Computed values

When YTiPt6 (P4/mmm) (under +2.25% shear between [110] and [001]) is calculated with GGA-PBEsol, the density of states N(E) averaged over approximately E_F ± 0.2 eV is 0.479 states/eV per atom, the energy difference ΔE with respect to the unstrained lattice is 2.962 meV/atom and the σ_shear is 2.687 GPa.

When NaCd2InS4 (Cm) is calculated with LDA, the E_form is -0.76 eV/atom.

When Nb4GaC3 (P63/mmc) ((0001) biaxial strain, ε = -0.8%) is calculated with PET-MAD-S 1.6 (machine-learned potential), the average volume per atom is 12.9 A^3/atom.

When CaCdZnSi2 (I-4m2) is calculated with MACE-MPA-0 (machine-learned potential) (remark: without LO-TO splitting), the highest-frequency Γ mode without LO–TO splitting is 397 cm^-1.